{"compound": "silver cobalt bromide (AgCo2Br6)", "space_group": "C2/c", "method": "r²SCAN+U+rVV10", "EFG tensor eigenvalue Vzz for Ag [×10²¹ V/m²]": -5.09, "asymmetry parameter of the electric field gradient at Ag": 0.03, "EFG tensor eigenvalue Vzz for Co [×10²¹ V/m²]": -1.50, "asymmetry parameter of the electric field gradient at Co": 0.85, "magnitude of e²qQ/h at the Co site [MHz]": 15.2, "highest-frequency Co NQR line [MHz]": 3.01}
{"compound": "C6H3ClF5N", "space_group": "P-1", "method": "r²SCAN+rVV10", "EFG tensor eigenvalue Vzz for N [×10²¹ V/m²]": 4.03, "asymmetry parameter of the electric field gradient at N": 0.13, "magnitude of e²qQ/h at the N site [MHz]": 1.99, "highest-frequency N NQR line [MHz]": 1.56, "EFG tensor eigenvalue Vzz for Cl [×10²¹ V/m²]": 1.83, "asymmetry parameter of the electric field gradient at Cl": 0.99}
{"compound": "CaZnGa3 intermetallic", "space_group": "I4mm", "method": "r2SCAN", "EFG tensor eigenvalue Vzz for Ca [×10²¹ V/m²]": 1.13, "asymmetry parameter of the electric field gradient at Ca": 0.00, "magnitude of e²qQ/h at the Ca site [MHz]": 1.11, "highest-frequency Ca NQR line [MHz]": 0.238, "EFG tensor eigenvalue Vzz for Zn [×10²¹ V/m²]": -3.54, "asymmetry parameter of the electric field gradient at Zn": 0.00}
{"compound": "Sc2HfInC", "space_group": "P4/mmm", "method": "r2SCAN", "EFG tensor eigenvalue Vzz for Sc [×10²¹ V/m²]": -9.80, "asymmetry parameter of the electric field gradient at Sc": 0.15, "magnitude of e²qQ/h at the Sc site [MHz]": 52.2, "highest-frequency Sc NQR line [MHz]": 11.2, "EFG tensor eigenvalue Vzz for Hf [×10²¹ V/m²]": -64.7, "asymmetry parameter of the electric field gradient at Hf": 0.00}
{"compound": "W2MoTe4S2", "space_group": "P3m1", "method": "r²SCAN+rVV10", "EFG tensor eigenvalue Vzz for Mo [×10²¹ V/m²]": -4.08, "asymmetry parameter of the electric field gradient at Mo": 0.00, "magnitude of e²qQ/h at the Mo site [MHz]": 2.17, "highest-frequency Mo NQR line [MHz]": 0.651}
{"compound": "Cs8Au4HCl3", "space_group": "R-3m", "method": "r²SCAN+rVV10", "EFG tensor eigenvalue Vzz for H [×10²¹ V/m²]": 0.00, "EFG tensor eigenvalue Vzz for Cl [×10²¹ V/m²]": -0.22, "asymmetry parameter of the electric field gradient at Cl": 0.75, "magnitude of e²qQ/h at the Cl site [MHz]": 0.443, "highest-frequency Cl NQR line [MHz]": 0.242}
{"compound": "CrBON", "space_group": "Pmc2_1", "method": "r2SCAN", "EFG tensor eigenvalue Vzz for Cr [×10²¹ V/m²]": -1.37, "asymmetry parameter of the electric field gradient at Cr": 0.04, "magnitude of e²qQ/h at the Cr site [MHz]": 4.97, "highest-frequency Cr NQR line [MHz]": 2.49, "EFG tensor eigenvalue Vzz for B [×10²¹ V/m²]": -1.59, "asymmetry parameter of the electric field gradient at B": 0.22}
{"compound": "AgIn4Sn4 intermetallic", "space_group": "I-42m", "method": "r2SCAN", "EFG tensor eigenvalue Vzz for Sn [×10²¹ V/m²]": -2.31, "asymmetry parameter of the electric field gradient at Sn": 0.08}